Computed values

Zr2AsO2 (space group No. 139); DFT-r2SCAN; bulk modulus B: 167 GPa
CaSbO2Cl (space group No. 63), (130) slab; r2SCAN+rVV10; E_surf: 0.57 J/m²